Simulation summary

Crystal  Case  Method  Remark  Bilayer E_bind per unit area [J/m2]
indium sulfide (In2S3)  isolated sheet, 2L, θ = 0°, S aligned over a deeper S atom  PBE+D3(BJ)  -  0.340
SnS2  sheet, two layers, turned 180°, S over S  PBE+D3(BJ)  -  0.184
WSeTe  isolated sheet, bilayer, one layer rotated by 180°, Se directly above Te  rVV10  -  0.316
gallium telluride (GaTe)  isolated sheet, bilayer, one layer rotated by 180°, Te directly above Te  PBE+D3  -  0.167
MoSSe  isolated sheet, bilayer, one layer rotated by 180°, S directly above Se  PBE+D3(BJ)  -  0.356
gallium selenide (GaSe)  isolated sheet, bilayer, parallel stacking, Se over Se  r²SCAN+D3(BJ)  -  0.167
BiSbSeTe2  sheet, two layers, parallel, Te over Bi  MACE-MPA-0+D3(BJ) (machine-learned potential)  -  0.407
BiSbSTe2  isolated sheet, bilayer, parallel stacking, Te over S  PBE+D3(BJ)  -  0.425
tungsten dioxide (WO2)  isolated sheet, 2L, θ = 180°, O-over-hollow registry  rev-vdW-DF2  -  0.297
Si3H  isolated sheet, 2L, θ = 180°, H-over-hollow registry  rev-vdW-DF2  -  0.211
molybdenum ditelluride (MoTe2)  isolated sheet, bilayer, one layer rotated by 180°, Te directly above Te  rev-vdW-DF2  -  0.209
InTe  sheet, two layers, turned 180°, Te over a hollow  PET-OMat-S+D3(BJ) (machine-learned potential)  -  0.306
ordered In0.5Ga0.5Se  isolated sheet, bilayer, parallel stacking, Se over Se  PBE+D3(BJ)  -  0.195
hafnium disulfide (HfS2)  isolated sheet, bilayer, one layer rotated by 180°, S directly above S  PET-MAD-S 1.6+D3(BJ) (machine-learned potential)  -  0.225
VSSe  isolated sheet, bilayer, parallel stacking, Se over Se  PBE+D3(BJ)  doubtful  0.642
Bi2Se2Te  isolated sheet, bilayer, parallel stacking, Se over Te  PBE+D3(BJ)  -  0.416
bismuth telluride (Bi2Te3)  isolated sheet, bilayer, one layer rotated by 180°, Te directly above Te  DFT-LDA  -  0.106
platinum disulfide (PtS2)  isolated sheet, bilayer, 180° twist, S above subsurface S  PET-OMat-S+D3(BJ) (machine-learned potential)  -  0.469
Ga2SeS  sheet, two layers, parallel, S over Ga  PBEsol+D3  -  0.372
GeBi2Te4  isolated sheet, 2L, θ = 0°, Te aligned over a deeper Te atom  DFT-LDA  -  0.285
ordered In0.5Ga0.5S  isolated sheet, bilayer, one layer rotated by 180°, S directly above S  PBE+D3(BJ)  -  0.185
WS2  sheet, two layers, parallel, S over S  r²SCAN+rVV10  -  0.221
ordered InSe0.5S0.5  isolated sheet, 2L, θ = 180°, Se-over-hollow registry  PBE+D3(BJ)  -  0.297
SbGaSe2S  isolated sheet, bilayer, one layer rotated by 180°, Se directly above Sb  HSEsol  doubtful: it includes the strain energy of another functional's geometry  0.055
Ga2TeSe  sheet, two layers, parallel, Te over Ga  MACE-MPA-0+D3(BJ) (machine-learned potential)  -  0.343
tungsten ditelluride (WTe2)  isolated sheet, parallel-stacked bilayer with Te in the hollow position  rev-vdW-DF2  doubtful  0.310
MoSTe  isolated sheet, bilayer, one layer rotated by 180°, Te directly above Mo  r²SCAN+rVV10  -  0.365
GaS  sheet, two layers, parallel, S over Ga  PBE+D3(BJ)  -  0.279
cadmium iodide (CdI2)  isolated sheet, bilayer, parallel stacking, I over I  PBE+D3(BJ)  -  0.136
copper(I) iodide (CuI)  isolated sheet, 2L, θ = 180°, I-over-hollow registry  r²SCAN+D3(BJ)  -  0.270
platinum diselenide (PtSe2)  isolated sheet, bilayer, parallel stacking, Se over Pt  PET-OMat-S+D3(BJ) (machine-learned potential)  -  0.483
cadmium fluoride (CdF2)  isolated sheet, bilayer, one layer rotated by 180°, F directly above Cd  PET-MAD-S 1.6+D3(BJ) (machine-learned potential)  -  0.411